Computed values

- Cs2MnSnTe4 [#70]: r²SCAN+rVV10 site magnetic moment (max.) 4.37 Bohr magnetons, magnetisation μ0M 0.00 T, ferromagnetic stabilization energy relative to the lowest competing magnetic order -6 meV per magnetic atom
- Ag2NiF6 [P42/mnm]: r²SCAN site magnetic moment (max.) 1.19 Bohr magnetons, magnetisation μ0M 0.00 T, ferromagnetic stabilization energy relative to the lowest competing magnetic order -86 meV per magnetic atom
- Ca(O2)2 (calcium superoxide) [#140]: r²SCAN+U+rVV10 site magnetic moment (max.) 0.28 Bohr magnetons, magnetisation μ0M 0.00 T, ferromagnetic stabilization energy relative to the lowest competing magnetic order -17.7 meV per magnetic atom
- Zr3InH2 [#40]: r²SCAN site magnetic moment (max.) 0.15 Bohr magnetons, magnetisation μ0M 0.18 T, Fermi-level spin polarization magnitude 10 %
- mullite-type YMn2O5: r²SCAN+U site magnetic moment (max.) 3.27 Bohr magnetons, magnetisation μ0M 0.00 T, ferromagnetic stabilization energy relative to the lowest competing magnetic order -7 meV per magnetic atom [experiment: YMn2O5 (phase not stated): ordered moment 3.25 μB (for Mn, 4.2 K, Mn3+ site, helical order, neutron diffraction)]
- half-Heusler MnCoSb [F-43m]: r²SCAN site magnetic moment (max.) 3.69 Bohr magnetons, magnetisation μ0M 0.73 T, Fermi-level spin polarization magnitude 68 %, ferromagnetic stabilization energy relative to the lowest competing magnetic order 9 meV per magnetic atom [experiment: saturation moment per atom 1.33 μB (C1b)]
- NaSr3IrO6 [#167]: r²SCAN (remark: the magnetic order is undecided) site magnetic moment (max.) 0.84 Bohr magnetons, magnetisation μ0M 0.15 T, Fermi-level spin polarization magnitude 100 %, ferromagnetic stabilization energy relative to the lowest competing magnetic order -3 meV per magnetic atom
- 4H-strontium manganese trioxide [#194]: r²SCAN+U site magnetic moment (max.) 2.51 Bohr magnetons, magnetisation μ0M 0.00 T, ferromagnetic stabilization energy relative to the lowest competing magnetic order -71 meV per magnetic atom [experiment: SrMnO3 (cubic perovskite, Pm-3m): ordered moment 2.6 μB (for Mn)]
- TiNi6Cu [#123]: r²SCAN site magnetic moment (max.) 0.40 Bohr magnetons, magnetisation μ0M 0.25 T, Fermi-level spin polarization magnitude 61 %, ferromagnetic stabilization energy relative to the lowest competing magnetic order 21 meV per magnetic atom
- Ag2IrF6 [C2/m]: r²SCAN (remark: the magnetic order is undecided) site magnetic moment (max.) 0.49 Bohr magnetons, magnetisation μ0M 0.09 T, ferromagnetic stabilization energy relative to the lowest competing magnetic order 1 meV per magnetic atom
- Heusler Co2MnGa [#225]: r²SCAN site magnetic moment (max.) 2.95 Bohr magnetons, magnetisation μ0M 1.12 T, Fermi-level spin polarization magnitude 20 %, ferromagnetic stabilization energy relative to the lowest competing magnetic order 25 meV per magnetic atom [experiment: ordered moment 3 μB (L21, for Mn), saturation moment per atom 1.01 μB (cubic Heusler)]
- CuZnMoO5 [#12]: r²SCAN+U site magnetic moment (max.) 0.70 Bohr magnetons, magnetisation μ0M 0.00 T, ferromagnetic stabilization energy relative to the lowest competing magnetic order -8 meV per magnetic atom
- Ca2FeO4 [#64]: r²SCAN+U (remark: the magnetic order is undecided) site magnetic moment (max.) 3.44 Bohr magnetons, magnetisation μ0M 0.56 T, Fermi-level spin polarization magnitude 100 %, ferromagnetic stabilization energy relative to the lowest competing magnetic order 2 meV per magnetic atom
- Ti3MnFe2Co2 [R-3m]: r²SCAN site magnetic moment (max.) 3.31 Bohr magnetons, magnetisation μ0M 0.60 T, Fermi-level spin polarization magnitude 55 %, ferromagnetic stabilization energy relative to the lowest competing magnetic order 24 meV per magnetic atom
- InIrO4 [#13]: r²SCAN site magnetic moment (max.) 0.70 Bohr magnetons, magnetisation μ0M 0.00 T, Fermi-level spin polarization magnitude 0.00 %, ferromagnetic stabilization energy relative to the lowest competing magnetic order -17 meV per magnetic atom
- CoPt4 [#139]: r²SCAN site magnetic moment (max.) 2.27 Bohr magnetons, magnetisation μ0M 0.54 T, Fermi-level spin polarization magnitude 38 %, ferromagnetic stabilization energy relative to the lowest competing magnetic order 7 meV per magnetic atom